First-principles data

Q: What does PBEsol at r2SCAN's lattice give for a substitutional carbon impurity at the oxygen site adjacent to a substitutional scandium impurity at the hafnium site (C_O–Sc_Hf) in ordered Hf0.5Zr0.5O2 (Pc) (polar orthorhombic phase, Hf and Zr in alternate (001) planes, charge +1, at a 3-fold site of O, C1 symmetry) (remark: the structure may be metastable in r2SCAN; the ground state's spin is unsure)?
A: The bond length C-O (the shortest at the defect, 96-site cell, one k-point) is 1.423 Å.